According to r2SCAN+rVV10, the cesium rubidium nickel hydride CsRbNiH6 [P3m1] has a VB1–VB2 splitting of 0.09 eV.
At the r2SCAN+rVV10 level, KTmGeCl6 [P312] shows a VB1–VB2 splitting of 1.22 eV.
At the r2SCAN+rVV10 level, brannerite-type magnesium metavanadate [C2/m] shows a VB1–VB2 splitting of 0.01 eV.
According to r2SCAN+rVV10, C4H4Al2Br6N2 [P2_1/c] has a VB1–VB2 splitting of 0.00 eV.
According to r²SCAN, Mg3(OH)2F4 [Pnnm] has a VB1–VB2 splitting of 0.00 eV.
At the r2SCAN+rVV10 level, hexagonal Rb3Bi shows a VB1–VB2 splitting of 0.00 eV.
At the r²SCAN level, Sr6N3H2I [P-3m1] shows a VB1–VB2 splitting of 0.00 eV.
According to r2SCAN+rVV10, KAu2SbS4 [I222] has a VB1–VB2 splitting of 0.77 eV.